Calculated properties

beta-HgS (space group F4̄3m), +2.4% shear deformation between [110] and [001]
functional: GGA-PBEsol
lowest optical phonon at the zone centre (negative if imaginary): 169.9 cm⁻¹
mean lattice thermal conductivity at 300 K: 1.635 W/(m K)
mean lattice thermal conductivity at 300 K with a single isotope of each element: 1.639 W/(m K)

Ag2ZnSiS4 (space group I-4), +1.6% uniaxial strain along [110]
functional: HSE
lowest optical phonon at the zone centre (negative if imaginary): 35.72 cm⁻¹

D03 Cu₃Al, +1% [001] uniaxial strain
functional: PET-OMAD-S (machine-learned potential)
lowest optical phonon at the zone centre (negative if imaginary): 151.8 cm⁻¹

CsK2AsO4 (space group I-42m), at 5 GPa
functional: r²SCAN
lowest optical phonon at the zone centre (negative if imaginary): 53.37 cm⁻¹
mean electronic relative permittivity: 2.676
long-wavelength refractive index (mean over directions): 1.636
birefringence (extraordinary less ordinary index): -0.002

Mg₂Al₂Se₅ (space group P3̄m1)
functional: PBEsol+D3(BJ)
lowest optical phonon at the zone centre (negative if imaginary): 39.18 cm⁻¹

Eu₃Mg₂Cu₂P₄ (space group P3̄m1), at the lattice parameters of Ba₃Mg₂Cu₂P₄
functional: MACE-MPA-0 (machine-learned potential)
lowest optical phonon at the zone centre (negative if imaginary): 33.03 cm⁻¹

ordered CdSe₀.₈Te₀.₂ (space group R3m)
functional: GGA-PBEsol
lowest optical phonon at the zone centre (negative if imaginary): 21.74 cm⁻¹

ordered InP₀.₅As₀.₅ (space group P3m1), at the lattice parameters of In₂PSb
functional: r²SCAN
lowest optical phonon at the zone centre (negative if imaginary): 41.73 cm⁻¹